Simulation summary

At the HSE06 on r²SCAN geometries level, a Zn atom (with a share of the trapped electrons; neighbours O at 1.95, 1.98 and 2.03 Å; nearest metal Zn at 2.45 Å; 2.58 Å from the defect) at interstitial H (charge -1; as a hydroxyl; nearest metals Zn at 2.3 Å, Ga at 2.4 Å, Ga at 2.5 Å, Zn at 2.6 Å and Ga at 3.3 Å) in amorphous Ga-Zn-O with Ga:Zn = 2:1 (remark: such values missed their lab check; a learned potential made the glass; it may ionize in a larger cell; metals trap two of the electrons) shows a ⁶⁷Zn quadrupolar coupling constant C_Q of 14.8 MHz and an EFG asymmetry parameter η of 0.40.
According to HSE06 on r²SCAN geometries, a Zn atom (bonded to 4 O; 3.80 Å from the defect) at interstitial H (charge +1; as a hydroxyl; nearest metals Zn at 2.4 Å, Zn at 2.6 Å, Zn at 3.1 Å, Ga at 3.1 Å and Zn at 3.1 Å) in amorphous Ga-Zn-O with Ga:Zn = 1:5 (remark: such values missed their lab check; a learned potential made the glass) has a ⁶⁷Zn quadrupolar coupling constant C_Q of 16.7 MHz.
At the HSE06 on r²SCAN geometries level, a Zn atom (bonded to 4 O at 1.91 to 2.06 Å) in amorphous In-Zn-O with In:Zn = 1:2 (defect-free, melt-quenched sample 4) (remark: such values missed their lab check; a learned potential made the glass) shows a ⁶⁷Zn quadrupolar coupling constant C_Q of 24.0 MHz.
At the r²SCAN level, a Zn atom (bonded to 3 O and 1 H; to 4 O without the defect; 2.21 Å from the defect) at interstitial H (charge -1; as H on metal; nearest metals Ga at 1.6 Å, Zn at 2.2 Å, Zn at 2.6 Å, Ga at 3.1 Å and Ga at 3.2 Å) in amorphous mixed oxide of indium, gallium and zinc in the atomic proportions 1:2:1 (remark: such values missed their lab check; a learned potential made the glass; usually not the lowest form at this charge; includes a lasting rearrangement of the glass) shows a ⁶⁷Zn quadrupolar coupling constant C_Q of 37.7 MHz and an EFG asymmetry parameter η of 0.88.
According to LAK on r²SCAN geometries, a Zn atom (bonded to 4 O; 3.76 Å from the defect) at interstitial H (charge -1; as a hydroxyl; nearest metals Zn at 2.3 Å, Zn at 2.5 Å, Zn at 2.5 Å, Zn at 2.6 Å and Ga at 2.9 Å) in amorphous mixed oxide of indium, gallium and zinc in the atomic proportions 1:1:4 (remark: such values missed their lab check; a learned potential made the glass; it may ionize in a larger cell; metals trap two of the electrons, and in HSE06 such forms are almost never as stable as charge +1; includes a lasting rearrangement of the glass) has a ⁶⁷Zn quadrupolar coupling constant C_Q of -20.7 MHz.
At the r²SCAN level, a Zn atom (bonded to 4 O; 3.81 Å from the defect) at an O vacancy (charge +2; the missing O was bonded to 2 Ga and 1 Zn; nearest metals Zn at 1.5 Å, Ga at 2.1 Å, Ga at 2.9 Å, Zn at 3.1 Å and Ga at 3.3 Å) in amorphous Ga-Zn-O with Ga:Zn = 1:1 (remark: such values missed their lab check; a learned potential made the glass; includes a lasting rearrangement of the glass) shows a ⁶⁷Zn quadrupolar coupling constant C_Q of 30.6 MHz and an EFG asymmetry parameter η of 0.47.
At the LAK on r²SCAN geometries level, a Zn atom (bonded to 4 O; 3.66 Å from the defect) at an O vacancy holding one H (charge -1; as H on metal; the missing O was bonded to 1 In and 3 Zn; nearest metals Zn at 1.5 Å, Zn at 1.9 Å, In at 2.2 Å, Zn at 2.7 Å and Zn at 2.9 Å) in amorphous In-Zn-O with In:Zn = 1:3 (remark: such values missed their lab check; a learned potential made the glass; it may ionize in a larger cell; metals trap two of the electrons, and in HSE06 such forms are almost never as stable as charge +1) shows a ⁶⁷Zn quadrupolar coupling constant C_Q of 23.3 MHz.
At the LAK on r²SCAN geometries level, a Zn atom (neighbours O at 1.91, 1.93, 2.00 and 2.03 Å; nearest metal Ga at 2.84 Å; 2.54 Å from the defect) at an O vacancy (charge +2; the missing O was bonded to 3 Ga and 1 Zn; nearest metals Ga at 1.9 Å, Ga at 2.3 Å, Zn at 2.5 Å, Ga at 2.8 Å and Ga at 3.0 Å) in amorphous Ga-Zn oxide (Ga:Zn = 5:1) (remark: such values missed their lab check; a learned potential made the glass; includes a lasting rearrangement of the glass; the sign means little, as η is near 1) shows a ⁶⁷Zn quadrupolar coupling constant C_Q of 18.4 MHz and an EFG asymmetry parameter η of 0.94.